| Crystal | Symmetry | System | Theory | Remark | Segregation energy at the site closest to the fault plane (negative = bound) [eV] |
|---|---|---|---|---|---|
| hexagonal Ru | #194 | Cd substituting for Ru at the I1 intrinsic stacking fault on (0001) | PBEsol on r2SCAN geometries | not checked against measurements; the reference site may not be converged | -0.510 |